- rutile GeO2 (P42/mnm) doped with Ta on 6.25% of the Ge sites (2.2×10²¹ cm⁻³), periodically doped with neutral impurities, r2SCAN cell parameters from before doping, excluding SOC: HSE06 on r2SCAN geometries (remark: not checked against measurements) total moment μ_tot per dopant 1 μB, Ta magnetic moment 0.72 μB, magnetic moment on the atoms neighboring Ta -0.06 μB
- NH2/NH-terminated β-Si3N4(0001) (6.0 and 6.0 nm⁻², respectively), reaction N-H* + AlMeCl2 → N-AlCl2* + CH4 (first ligand exchange), 1.50 nm² supercell: HSE06-D3(BJ)//r2SCAN+rVV10 with a CCSD(T) cluster correction (remark: r2SCAN+rVV10 missed its lab check on barriers) E_a (from the adsorbed state) 1.82 eV, energy of the transition state with respect to the infinitely separated reactants -0.38 eV, ΔE‡_rev (adsorbed products → TS) 1.25 eV
- otherwise H-passivated 3C-SiC(001)-2×1, reaction H(g) + NH2* → NH* + H2(g) (abstraction by a radical) at a surface Si atom, with an H-terminated Si neighbour, 1.52 nm² supercell: r2SCAN+rVV10 (remark: not checked against measurements; an electron probably moves on adsorption; the surface has already gained unpaired spins) reactant adsorption energy (negative if bound) -0.83 eV
- SiH3 adsorbed on Ni/Si-terminated NiSi(111) precovered with 2.6 PF3 per nm², 1.16 nm² cell: optB88-vdW//rev-vdW-DF2 (remark: the same calculation in rev-vdW-DF2 missed its lab check on clean surfaces) ΔE_form (ref. SiH4(g) and H2(g)) -0.93 eV, E_ads − E_ads(clean surface), positive if weaker -0.05 eV
- silicon vacancy close to the Si(111)/Si3N4 interface, in Si, 3.7 Å from interface 1, site coordinated by 4 Si, E_F at the Si VBM, chemical potential referenced to Si: HISS (remark: one site in one model; the defect moves or rebonds away from this site; not checked against measurements) formation energy of the +1 charge state 2.56 eV, formation energy of the 0 charge state 2.00 eV, formation energy of the -1 charge state 3.10 eV, formation energy of the -2 charge state 4.84 eV
- adsorbate-free Cu (110) facet, N atom (in H3N2; bonded to H and N, and to 2 Cu of the surface) of the adsorbed product of the step N2H4 → NHNH2* + H* (N2H4 dissociates at a bond to H), surface coverage 0.93 nm⁻²: r2SCAN+rVV10 (remark: the product may have lower forms) N–H bond length 1.02 Å, internuclear distance of the nitrogen-nitrogen bond 1.47 Å, shortest N–Cu_surf bond distance 1.94 Å, N-Cu bond length to surface (max) 2.02 Å, height relative to the topmost heavy atom of the surface before adsorption 1.5 Å
- α-cristobalite SiO2(101) at a hydroxyl coverage of 4.9 nm⁻² (one OH per silanol Si), reaction Y-O-H* + TiCl4 → Y-O-TiCl3* + HCl (next cycle's ligand exchange; following O-H* + YCp3 → O-Y(C5H5)2* + CpH and then O-Y(C5H5)2* + H2O → O-Y(C5H5)(OH)* + CpH and then O-Y(C5H5)(OH)* + H2O → O-Y(OH)2* + CpH; the grafted Y is bonded to three O and one OH of the surface), 1.63 nm² supercell: RPBE//r2SCAN+rVV10 (remark: r2SCAN+rVV10 missed its lab check on barriers; a surface group had already gained or lost an atom, unlike in the equation; the starting fragment isn't quite the equation's) E_a (from the adsorbed state) 0.54 eV, energy of the transition state with respect to the infinitely separated reactants -0.26 eV, ΔE‡_rev (adsorbed products → TS) 0.27 eV, effective barrier with desorption included (largest climb from any state to a later one along the reaction path) 0.54 eV
- beta-Ga2O3, Au on the Ga site, on Ga bonded to 6 O at 2.00 Å on average, magnetization 1 μB per cell at charge +1 and 0 μB per cell at charge 0: r2SCAN + one-dimensional multiphonon theory with HSE06 coupling (remark: the host also self-traps holes; from an extrapolated curve; depends on where the coupling is taken; such values missed their lab check badly, and real capture can be far faster) hole capture cross-section σ_p at 300 K via direct multiphonon emission, defect charge q = 0 before capture 2.8e-15 cm²
- diamond(111) with a full monolayer of H, one on each top C, Cl atom (in Cl3Hf; bonded to Hf; one of 3 alike) of the adsorbed product of the step C-H* + HfCl4 → C-HfCl3* + HCl, surface coverage 1.14 nm⁻²: r2SCAN ΔSCF on r2SCAN+rVV10 geometries (remark: not checked against measurements; the product may have lower forms) Cl 2p3/2 BE shift (reference: Cl attached to Hf in HfCl4 vapor) -2.34 eV, initial-state term of ΔE_B(Cl 2p3/2) relative to Cl attached to Hf in HfCl4 gas -0.94 eV, Cl 2p3/2 core-level shift minus its initial-state part, relative to Cl bonded to Hf in gas-phase HfCl4 -1.40 eV
- noncrystalline Ta2O5 surface with 4.7 OH per 100 Å², etch step *Ta + *OH + HF(g) + NH3(g) → *Ta-F + H2O(g) + NH3(g) (HF turning OH into H2O, with NH3 as the proton's relay), at a site with one Ta that starts bonded to O at 1.88, O at 1.89, O at 1.90, O at 1.91 and O at 2.05 Å, 1.27 nm² cell: RPBE//r2SCAN+rVV10 (remark: not checked against measurements; a better way to the gas may need less; a higher saddle may lie on the way; one patch of a glass that a learned potential made; the saddle covers only a later part of the step; the surface is metastable, as it has a lower form) effective barrier (largest energy rise from an earlier to a later state along the pathway, including desorption) 0.71 eV
- bare GaN(10-10) surface, W atom (in C6O5W; bonded to 6 C, and to Ga of the surface) of reacted W(CO)6 (split into C6O5W (on Ga and N) and O (on Ga)), surface coverage 1.01 nm⁻²: r2SCAN ΔSCF on r2SCAN+rVV10 geometries (remark: its lab check passed, but had no case like this; its calibration, in a metal, may not carry over; other products may be lower; less sure for a transition metal in a compound) binding energy E_b of the tungsten 4f7/2 level with respect to the vacuum level of the surface without adsorbates (calibrated to one measured line) 36.71 eV
- polar orthorhombic (Pca21) HfO2 with In on 6.25% of the cation sites and compensating vacancies on 1.56% of the O sites, film constrained in plane to the (111) net of the polar phase, biaxially strained by 0%, own lowest-energy orientation, alloy modeled by one Hf30In2O63 SQS: DFT (LDA) (remark: not checked against measurements) film energy relative to the polar orthorhombic phase (Pca2_1) film 0.0 meV per formula unit
- Si(111) with one CH3 on each top-layer Si atom, one impact of a neutral 50 eV Ar atom, 0° incidence, aim 0.1 Å from the highest Si atom, line of flight 0.96 Å from H at +2.3 Å and 0.99 Å from H at +2.3 Å relative to the top, T_slab = 0 K, at the peak of the force on the projectile: DFT (r2SCAN) (remark: not checked against measurements; one trajectory, not a mean) system potential energy measured from that of the unperturbed target and the free projectile 12.91 eV
- substitutionally V-doped HfS2 (P-3m1, 4.17% of Hf sites, 6.2×10²⁰ cm⁻³), layered crystal in bulk form, neutral dopant superlattice, r2SCAN+rVV10 cell parameters of the undoped host, SOC excluded: LAK on r2SCAN+rVV10 geometries (remark: not checked against measurements) calculated Δ(E_C − E_V) on doping for the host-like band edges -0.020 eV
- O/Ru(0001) at a coverage of 11.9 atoms/nm², recoil ejection of O from the surface, PKA: outermost O with 3 O–Ru bonds to the surface, direction: outward normal, cell: 0.76 nm², temperature: 0 K: DFT (r2SCAN) (remark: this method missed its lab check on differences between elements' cohesive energies) neutral O removal energy at frozen geometry 5.06 eV
- Mo at the Σ9 (114)[1-10] symmetric tilt grain boundary in fcc Ir, one solute atom per 1.25 nm²: DFT (r2SCAN) (remark: this method missed its lab check) solute segregation energy to the lowest-energy site from a substitutional site in bulk Ir (negative if bound) -0.34 eV
- initially clean Pd(111) after adsorption of 22.9 F atoms per nm², 0.79 nm² surface cell: rev-vdW-DF2//r2SCAN+rVV10 (remark: a rebuilt layer, which a real surface needn't reach; r2SCAN+rVV10 missed its lab check on level shifts; r2SCAN+rVV10's magnetism here may be an artefact) work function (WF) 6.33 eV, change in work function from the unmodified surface 0.83 eV
- amorphous InGaZnO4 of low density (5.24 g/cm³), Ga atom (bonded to 4 O; 3.85 Å from the defect) at an O vacancy with one H 2.3 Å away (charge +1; as H on metal; the missing O was bonded to 1 In, 1 Ga and 1 Zn; the metals nearest to the vacant site are In at 2.1 Å, Zn at 2.4 Å, Ga at 3.3 Å, In at 3.5 Å and Zn at 3.7 Å): DFT (r2SCAN) (remark: such values missed their lab check; a learned potential made the glass; includes a lasting rearrangement of the glass) ⁷¹Ga C_Q -17.4 MHz, EFG tensor asymmetry 0.79
- amorphous In-Ga-Zn oxide (In:Ga:Zn = 2:1:2), In atom (with a share of the trapped electrons; neighbours O at 2.12, 2.22 and 2.29 Å; nearest metal Ga at 2.73 Å; 1.62 Å from the defect) at an O vacancy holding one H (charge -1; as H on metal; the missing O was bonded to 2 In and 1 Ga; nearest metals Ga at 1.6 Å, In at 1.6 Å, In at 2.8 Å, Ga at 3.2 Å and Zn at 3.5 Å): r2SCAN ΔSCF (remark: not checked against measurements; a learned potential made the glass; it may ionize in a larger cell; metals trap two of the electrons, and in HSE06 such forms are almost never as stable as charge +1; without the cell's charged background, about 0.2 eV higher per unit of positive charge) In 3d core-level binding energy shift relative to the In average in the defect-free film -0.28 eV
- antiferrodistortive O3SrTi, Co on the Ti site, net charge -2, spin state S = 3/2, defect symmetry ~Ci: DD-PBE0 on HSE06 geometries (remark: some of the distortion may be the host's own) spin population summed over all Co atoms 2.69 electrons, spin population summed over all O atoms 0.26 electrons, spin population summed over all Sr atoms -0.01 electrons, spin population summed over all Ti atoms 0.06 electrons
- In2O3 (amorphous), O atom (bonded to 4 In; 3.02 Å from the defect) at an O vacancy with one H 2.6 Å away (charge -1; as H on metal; the missing O was bonded to 4 In; the metals nearest to the vacant site are In at 1.8 Å, In at 2.1 Å, In at 2.3 Å, In at 3.0 Å and In at 3.9 Å): HSE06 on r2SCAN geometries (remark: such values missed their lab check; a learned potential made the glass; it may ionize in a larger cell; metals trap two of the electrons, and in HSE06 such forms are almost never as stable as charge +1) ¹⁷O quadrupolar coupling constant C_Q 5.69 MHz
- H-decorated V_N near the interface between Al2O3 and GaN(0001), 4.1 Å from the Al2O3/Ga-face GaN(0001) interface (interface 1), on the GaN side: DFT (r2SCAN) (remark: one site in one model; the passivant doesn't stay bonded at the defect; not checked against measurements) binding energy with respect to atomic H (positive = exothermic binding), q = +2 → +2 3.36 eV, binding energy relative to an isolated H atom (positive if bound) with the Fermi level at the valence band maximum of GaN 3.28 eV, hydrogen binding energy referenced to the isolated atom (Fermi energy at the center of the GaN bandgap, positive if favorable) 2.10 eV
- the aqueous cleavage of the Si-O bond of SiF3-OSi(OSiH3)3 (a cluster model of SiO2) by H3PO4, 3 further explicit waters, etchant at 1 mol/L, associative path: LC-ωPBE-D3(BJ)/SMD//B3LYP-D4 (remark: this method missed its lab check) Gibbs free energy of the first intermediate (adduct) relative to the separated reactants at 25 °C 1.5 kJ/mol
- single Ti atom adsorbed on Ag(100): r2SCAN+rVV10 (remark: this method missed its lab check on metal adatoms) E_ads (vs. isolated atom, negative = bound) -2.795 eV
- SiTi (No. 62), S bound to the Si vacancy, 7 Ti and 2 Si around the sulfur atom: DFT (r2SCAN) shortest sulfur-titanium distance 2.45 Å, shortest sulfur-silicon distance 2.58 Å, off-centre distance of sulfur from the closest ideal silicon site (vacated) 0.13 Å
- Hf0.5Zr0.5O2 + 12.5 at.% La + 6.25 at.% W (cation basis), orthorhombic Pbca, antipolar, zero stress, one Hf13Zr13La4W2O64 special quasirandom structure (SQS): r2SCAN+rVV10 Q_Bader(La), mean 2.15 e, Q_Bader(Hf), mean 2.73 e, Q_Bader(Zr), mean 2.68 e, Q_Bader(W), mean 3.11 e, Q_Bader(O), mean -1.33 e
- single F atom on free-standing nanoporous graphene (one hexagon of six C atoms removed, 6 pore-edge atoms substituted by N): transition-state theory on r2SCAN+rVV10 (remark: not checked against measurements; rough, by a factor of ten or more; no tunnelling) log₁₀ of the rate in s⁻¹ of crossing the membrane's permeation barrier from the landing site (T = 25 °C) 0.0, log10 ν₀ for crossing through the sheet from the landing site, 25 °C (ν₀ in s⁻¹) 14.2, log₁₀ of the rate in s⁻¹ of crossing the membrane's permeation barrier from the landing site (T = 400 °C) 7.7, log10 ν₀ for crossing through the sheet from the landing site, 400 °C (ν₀ in s⁻¹) 14.0
- polar orthorhombic (Pca21) Hf0.25Zr0.75O2 with Ga on 6.25% of the cation sites and compensating vacancies on 1.56% of the O sites, zero stress, one Zr23Hf7Ga2O63 special quasirandom structure (SQS): DFT (LDA) (remark: not checked against measurements) unit-cell parameter a 5.191 Å, b-axis lattice parameter 4.997 Å, c-axis lattice constant 5.022 Å
- non-crystalline In-Ga oxide of metal composition In:Ga = 2:1, In atom (bonded to 5 O; 3.72 Å from the defect) at an O vacancy (charge +2; the missing O was bonded to 1 In and 2 Ga; nearest metals Ga at 2.1 Å, Ga at 2.2 Å, In at 2.3 Å, Ga at 3.2 Å and In at 3.5 Å): DFT (r2SCAN) (remark: such values missed their lab check, which had only other elements; a learned potential made the glass) ¹¹⁵In quadrupolar coupling constant C_Q -218 MHz, EFG tensor asymmetry 0.57
- m-HfO2, Sc–Ta defect pair (Sc(Hf)–Ta(Hf)), charge +1, spin 1/2, about C1 symmetry, nucleus: Hf with 7 O at 2.04 to 2.21 Å, 2.14 Å from the atom with the most spin: hybrid DFT (HSE06) (remark: the isotropic part lacks core polarization) ¹⁷⁷Hf isotropic hyperfine parameter a_iso -18.9 MHz, axial part (A∥ − A_iso)/2 of the ¹⁷⁷Hf hyperfine tensor -0.80 MHz
- Si2Ti (No. 70), freestanding 0.87 nm thick membrane with (111) surface orientation, made, a < b < c setting, 14 atomic layers, Si-terminated on both faces with the cut 0.28 Å above the next Si layer, ordered N adlayer of 4.4 atoms/nm² on the top face: RPBE on rescaled r2SCAN geometries (remark: not checked against measurements; for the clean film: partly reconstructed from the ideal cut) nitrogen adsorption energy ΔE_ads per adatom (referenced to ½ N2, negative if favorable, without zero-point correction) -0.85 eV
- the transition state of the gas-phase protolysis Ta(NH2)2Br3 + NH3 → Ta(NH2)3Br2 + HBr, singlet path: ωB97X-D3(BJ) length of the forming H–Br bond 1.57 Å, MBO(H···Br) for the bond being formed 0.71